Formula	Symmetry	System	Theory	Remark	Result
SrMg3SnN4	Cm	neutral Mg vacancy (site 3 of 3), 27-atom cell	MS0	-	total magnetic moment per cell 2 μ_B; highest spin moment of any atom 0.520 μ_B
Ga3Ni4Mg	R-3m, #166	In-for-Ga substitution (8-fold site), sublattice concentration 1/12	LDA	-	mean density of states in a window of roughly ±0.4 eV centred on EF 0.488 states/eV per atom
hexagonal GaNaCs2F6	-	Rb-for-Cs substitution (19-fold site), sublattice concentration 1/8	HSE06	-	theoretical widest band gap in the vicinity of the Fermi level 8.409 eV; theoretical gap between the highest occupied and lowest unoccupied levels 8.409 eV
Ag5Cu3Pd	Imm2, #44	-	PBEsol	-	E_form 0.03 eV atom⁻¹
Sb6SeTe8	C2/m, #12	-	rev-vdW-DF2	doubtful: it includes the strain energy of another functional's geometry	E_form -0.11 eV atom⁻¹
MoWSnSe5S	Cm, #8	-	r2SCAN+D3(BJ)	-	volume per atom 22.1 A^3/atom
Zn2Cl3Br	Pmm2	Se substituting for Cl (site 3 of 3), 1 in 12	r2SCAN+D4	-	theoretical gap between the highest occupied and lowest unoccupied levels 1.344 eV
Ge3BiGaTe6	Cm	neutral Cu interstitial, 33-atom cell	HSE06	-	mean density of states in a window of roughly ±0.4 eV centred on EF 0.257 states/eV per atom